Computed values

Within PET-MAD-S 1.6 (machine-learned potential), RuIr (space group C2/m) is found to have a ΔH_f of -0.01 eV per atom. η-Ta₂N₃ was studied in MACE-MPA-0 (machine-learned potential), where its ΔH_f equals -1.11 eV per atom. Within r2SCAN meta-GGA, ordered Ta₀.₅Nb₀.₅As₂ (space group Cm, monoclinic) is found to have a ΔH_f of -0.58 eV per atom. Within PET-OMAD-S (machine-learned potential), ordered W₀.₅Mo₀.₅N (space group Pmm2, orthorhombic) is found to have a ΔH_f of -0.42 eV per atom. ordered K₀.₅Na₀.₅TaO₃ (space group R3, rhombohedral) was studied in r2SCAN meta-GGA, where its ΔH_f equals -2.88 eV per atom. Hg₃Zn₃Te₅Se (space group P31m, trigonal) was studied in PET-MAD-S 1.6 (machine-learned potential), where its ΔH_f equals -0.39 eV per atom. Within PET-OMat-S (machine-learned potential), ordered Ta₁.₅Nb₀.₅WC₃ (space group P-62m, hexagonal) is found to have a ΔH_f of -0.22 eV per atom. Within AM05, La2ScS3 (space group Immm) (remark: doubtful: it includes the strain energy of another functional's geometry) is found to have a ΔH_f of -1.99 eV per atom. Within PET-OMAD-S (machine-learned potential), wurtzite ZnS (space group P6₃mc, hexagonal) is found to have a ΔH_f of -0.83 eV per atom. When ZnS (cubic, F-43m) is measured, the formation enthalpy is -205.2 kJ/mol, or -1.063 eV/atom (298 K). Within DFT (PBE), ZrSiC₂ (space group P6₃mc, hexagonal) is found to have a ΔH_f of -0.03 eV per atom. CoFe (space group Pm-3m, cubic) was studied in PBE+D2 (remark: doubtful: it includes the strain energy of another functional's geometry), where its ΔH_f equals -0.04 eV per atom. ordered AlP₀.₅As₀.₅ (space group R3m, rhombohedral) was studied in DFT (PBE), where its ΔH_f equals -0.55 eV per atom. ordered Cd₀.₅Zn₀.₅Se₀.₅Te₀.₅ (space group R3m, rhombohedral) was studied in DFT (PBEsol), where its ΔH_f equals -0.49 eV per atom. Within DFT (PBE), WO₂Br₂ (space group Pmma, orthorhombic) (remark: doubtful: it includes the strain energy of another functional's geometry) is found to have a ΔH_f of -1.57 eV per atom. When WO2Br2 (phase not stated) is measured, the formation enthalpy is -710.4 kJ/mol (single crystal). Within DFT (PBEsol), GeSiAs₂O (space group Cc, monoclinic) is found to have a ΔH_f of -0.52 eV per atom. Within DFT (PBE), ordered RbCd₄As₂.₅P₀.₅ (space group Pm, monoclinic) is found to have a ΔH_f of -0.24 eV per atom.